Computed values

Crystal & Symmetry & System & Method & Remark & Result \\
\hline
Li$_{2}$MgNi$_{3}$H$_{9}$ & P-3m1 & - & vdW-DF-C09 & - & density of states within about 0.4 eV of the Fermi energy 0.136 states/eV per atom \\
MnCu$_{4}$Al$_{5}$ & P4/mmm & - & DFT (PBEsol) & - & spin polarization ratio near the Fermi energy -38.61 %; maximum spin magnetic moment on a single atom 1.084 μB \\
Sc$_{4}$Sb$_{3}$Se & Pmm2 & - & PET-OMat-S (machine-learned potential) & - & bulk elastic modulus 63 GPa \\
PdNi$_{3}$Au$_{3}$In$_{3}$ & P3m1 & - & r2SCAN+rVV10 & doubtful: it includes the strain energy of another functional's geometry & formation enthalpy -0.14 eV per atom \\
BaYNaTe$_{3}$ & Cmcm & on the lattice of BaYAgTe3 & DFT (PBEsol) & - & elastic Debye temperature θ$_{D}$ 206.5 K \\
HfSnSe$_{2}$Te$_{2}$ & P3m1 & - & MS2 & - & density of states within about 0.4 eV of the Fermi energy 0.235 states/eV per atom \\
CaPbAg4Ge2S8 & P222 & - & DFT (PBEsol) & doubtful: the gap is so narrow that the bands may be inverted & conduction-band effective mass 0.33 m_0 \\
TaCrW & P-4m2 & - & BLYP & - & calculated band gap 0.00 eV \\